DFT results

Calculations on ZnSb2O3Cl2 (Pnma) with r2SCAN+rVV10 yield an electrons per atom (filled shells, O 2p) of 5.1, a band centre from the valence band top (filled shells, O 2p) of -2.89 eV, an electrons per atom (filled shells, Cl 3p) of 5.6 and a band centre from the valence band top (filled shells, Cl 3p) of -1.64 eV.